CsCd2Zn2As3 in P4mm
functional: r²SCAN+rVV10
CBM effective mass: 0.22 mₑ

C6H6BrCdNO3 in P-1
functional: r²SCAN+rVV10
shear modulus of elasticity: 6.1 GPa
tensile modulus: 16.5 GPa
transverse contraction ratio: 0.35
mass density: 2.60 g/cm³
B: 15.0 GPa
A_U: 7.2